monoclinic HfO$_{2}$ (P2$_{1}$/c, no. 14), Sn–Lu defect pair (Sn$_\text{Hf}$–Lu$_\text{Hf}$), charge 0, spin 1/2, about C1 symmetry, nucleus: O with 3 Hf at 2.04 to 2.13 Å, 2.79 Å from the atom with the most spin by HSE06 → ¹⁷O A$_{iso}$ -3.11 MHz, ¹⁷O anisotropic HFCC A$_{aniso}$ (A∥ = A$_{iso}$ + 2A_aniso) -3.66 MHz, ¹⁷O quadrupolar coupling constant C$_{Q}$ 0.79 MHz, η 0.72, ∫(ρ↑ − ρ↓) dV over the atom's Voronoi cell 0.020 electrons, local s-channel spin population (PAW-sphere projection) 0.001 electrons
quartz (SiO$_{2}$) (P3$_{2}$21, no. 154), H–Ge defect pair (H$_\text{i}$–Ge$_\text{Si}$), spin-polarized, total moment 1 μB at charge state 0 and 0 μB at charge state -1 by DD-r2SCAN (remark: it has rearranged away from the named sites; one charge is never the lowest (negative U); such values missed their lab check) → classical (Franck-Condon) emission energy for radiative electron capture at charge 0 2.18 eV, E$_{abs}$ for electron photoemission to the conduction band from q = -1 (vertical) 5.90 eV, E$_{em}$ for hole capture at q = -1 (vertical, if radiative) 4.68 eV, vertical absorption energy for exciting a valence band electron to the defect at charge 0 8.40 eV